Computed values

The Y_Al–C_O complex in corundum (alumina) (charge -1, spin 1/2, about C1 symmetry, nucleus: O with 4 Al at 1.85 to 2.04 Å, 2.66 Å from the atom with the most spin) was studied in HSE06, where its site-projected net spin of p character (PAW sphere) equals 0.026 electrons.
The V_O–W_Hf complex in monoclinic hafnium oxide (charge +2, spin 1, on the O site with 3 Hf at a mean 2.08 Å, about C1 symmetry, nucleus: O with 1 W at 2.17 Å and 3 Hf at 2.17 to 2.23 Å, 2.17 Å from the atom with the most spin) was studied in HSE06, where its site-projected net spin of p character (PAW sphere) equals 0.014 electrons.